Task: estimate the hybrid DFT (HSE06) result for Au1 Cu1 Sb2 Sr4 (space group P4/mmm).
Answer: electron band mass 0.17 m_0